Computed values

ZrTi5Zn6 (space group Immm); DFT (r2SCAN); d ln M/d ln V: 12.2; bulk modulus under hydrostatic loading: 112 GPa
V6MnFe (space group I4/mmm); DFT (r2SCAN); d ln M/d ln V: 5.02; bulk modulus under hydrostatic loading: 119 GPa
Ti2Rh3Sn2 (space group R3m); DFT (r2SCAN); d ln M/d ln V: 0.14; bulk modulus under hydrostatic loading: 171 GPa
La2ZnIn (space group Fm-3m); DFT (r2SCAN); d ln M/d ln V: 5.59; bulk modulus under hydrostatic loading: 48.3 GPa
La2MnPd3Sn4 (space group P-4m2); DFT (r2SCAN); d ln M/d ln V: 0.29; bulk modulus under hydrostatic loading: 90.7 GPa
MnCu6Ga (space group P-6m2); DFT (r2SCAN); d ln M/d ln V: 0.36; bulk modulus under hydrostatic loading: 143 GPa
Sc3InS (space group Pnma); DFT (r2SCAN); d ln M/d ln V: 0.52; bulk modulus under hydrostatic loading: 79.1 GPa
Fe2RhIr6 (space group P-1); DFT (r2SCAN); d ln M/d ln V: 0.90; bulk modulus under hydrostatic loading: 301 GPa
Nb4FeBi2 (space group I4/mcm); DFT (r2SCAN); d ln M/d ln V: 0.77; bulk modulus under hydrostatic loading: 108 GPa
Ba2ScAg3Bi4 (space group P-4m2); r²SCAN+rVV10; d ln M/d ln V: -2.42; bulk modulus under hydrostatic loading: 48.7 GPa
CoNiCu2 (space group R3m); DFT (r2SCAN); d ln M/d ln V: 0.64; bulk modulus under hydrostatic loading: 184 GPa
Ti5Mn7 (space group P-3m1); DFT (r2SCAN); d ln M/d ln V: 2.72; bulk modulus under hydrostatic loading: 62.9 GPa
LaTa4O12 (space group Im-3m); DFT (r2SCAN); d ln M/d ln V: 0.73; bulk modulus under hydrostatic loading: 220 GPa
Cr3Rh4Ir (space group I4/mmm); DFT (r2SCAN); d ln M/d ln V: 1.49; bulk modulus under hydrostatic loading: 215 GPa
Sc5TiC4 (space group C2/m); DFT (r2SCAN); d ln M/d ln V: 0.38; bulk modulus under hydrostatic loading: 116 GPa
SrCoZnGa2 (space group P4/mmm); DFT (r2SCAN); d ln M/d ln V: 0.80; bulk modulus under hydrostatic loading: 72.9 GPa
ScMnGa (space group Imma); DFT (r2SCAN); d ln M/d ln V: 0.83; bulk modulus under hydrostatic loading: 81.9 GPa
NiCu (space group Pmmn); DFT (r2SCAN); d ln M/d ln V: 1.91; bulk modulus under hydrostatic loading: 188 GPa
Sc2MgFeC (space group P4/mmm); DFT (r2SCAN); d ln M/d ln V: 1.93; bulk modulus under hydrostatic loading: 95.4 GPa
GdCuGa3 (space group I4mm); DFT (r2SCAN); d ln M/d ln V: 0.04; bulk modulus under hydrostatic loading: 93.1 GPa
Nb3MoMn2 (space group P4/mmm); DFT (r2SCAN); d ln M/d ln V: 2.79; bulk modulus under hydrostatic loading: 139 GPa
Sc5MoN6 (space group C2/m); DFT (r2SCAN); d ln M/d ln V: 1.70; bulk modulus under hydrostatic loading: 221 GPa
Fe3GaSn2 (space group P6/mmm); DFT (r2SCAN); d ln M/d ln V: 0.91; bulk modulus under hydrostatic loading: 107 GPa
TaFeRh2 (space group P4/mmm); DFT (r2SCAN); d ln M/d ln V: 0.86; bulk modulus under hydrostatic loading: 241 GPa
Fe5Co (space group Cmmm); DFT (r2SCAN); d ln M/d ln V: 0.47; bulk modulus under hydrostatic loading: 191 GPa
Zr2CuGe (space group P21/m); DFT (r2SCAN); d ln M/d ln V: 3.10; bulk modulus under hydrostatic loading: 133 GPa
AgRuSbO6 (space group C2/c); DFT (r2SCAN); d ln M/d ln V: 0.20; bulk modulus under hydrostatic loading: 82.5 GPa
Y2Fe2Sn2C (space group C2/m); DFT (r2SCAN); d ln M/d ln V: 0.64; bulk modulus under hydrostatic loading: 89.5 GPa
Zr6WTe2 (space group P-62m); DFT (r2SCAN); d ln M/d ln V: 0.06; bulk modulus under hydrostatic loading: 116 GPa
Y2FeC4 (space group Ibam); DFT (r2SCAN); d ln M/d ln V: 3.94; bulk modulus under hydrostatic loading: 147 GPa
Sc5NiIn4 (space group P4/mmm); DFT (r2SCAN); d ln M/d ln V: 0.58; bulk modulus under hydrostatic loading: 77.8 GPa
Mn8Si2B3 (space group Pmmn); DFT (r2SCAN); d ln M/d ln V: 1.10; bulk modulus under hydrostatic loading: 152 GPa